Calculated properties

Task: estimate the HSE result for Na2Cu2US4 (C2/m).
Answer: theoretical band gap 2.05 eV

Q: What does r²SCAN give for Y6Rh2Zn (Immm)?
A: The theoretical band gap is 0.00 eV.

Q: What does r²SCAN give for Na8VAs4 (Fd-3m)?
A: The theoretical band gap is 0.00 eV.

Q: What does HSE give for CuAsO3 (R-3)?
A: The theoretical band gap is 0.82 eV.

Task: estimate the HSE result for Cs2RbI3 (P-3m1).
Answer: theoretical band gap 4.95 eV

Q: What does r2SCAN+U give for Ba2MnPoO6 (Fm-3m)?
A: The theoretical band gap is 0.62 eV.

Q: What does HSE give for Fr2LiYI6 (Fm-3m)?
A: The theoretical band gap is 4.00 eV.

Task: estimate the HSE result for K2HgTeSe (P2_1/m).
Answer: theoretical band gap 1.58 eV

Q: What does HSE give for C2H7K2NO13V2 (P-1)?
A: The theoretical band gap is 4.19 eV.

Task: estimate the HSE result for NaSn2SbCl8 (P2/m).
Answer: theoretical band gap 2.66 eV

Task: estimate the HSE result for C10H14F6N2O4V2 (P-1).
Answer: theoretical band gap 2.54 eV

Task: estimate the r2SCAN+U result for Li3Cu4CoO8 (C2/m).
Answer: theoretical band gap 0.00 eV